Calculated properties

Task: estimate the PBEsol result for ordered In0.75Al0.25Sb (Cm) (Cm atomic arrangement with 33% mixed pairs).
Answer: heat of formation -0.08 eV/atom

Task: estimate the PBE result for Sr2Mn14In3 (R-3).
Answer: heat of formation 0.34 eV/atom